AuPaCl6 (space group No. 2)
functional: HSE
computed bandgap: 3.24 eV

Cs2S2O7 (space group No. 15)
functional: HSE
computed bandgap: 7.13 eV

RuSbP (space group Pmn21)
functional: r²SCAN
computed bandgap: 0.28 eV

(NO2)AsF6 (space group C2/m)
functional: HSE
computed bandgap: 5.97 eV

Na4CrV3O8 (space group No. 12)
functional: HSE
computed bandgap: 2.49 eV

Ba2Cu2ZrSe5 (space group C2/m)
functional: HSE
computed bandgap: 0.64 eV

Na3CeBi3Se8 (space group No. 166)
functional: r2SCAN+rVV10
computed bandgap: 1.03 eV

BaCuCrSe3 (space group No. 11)
functional: HSE
computed bandgap: 1.07 eV

Cs11Tl6Cl29 (space group No. 12)
functional: HSE
computed bandgap: 2.47 eV

Y7CoI12 (space group R-3)
functional: HSE
computed bandgap: 0.66 eV

Cs2NaGdAt6 (space group No. 225)
functional: HSE
computed bandgap: 3.46 eV

BaZr4S8 (space group No. 166)
functional: HSE
computed bandgap: 0.00 eV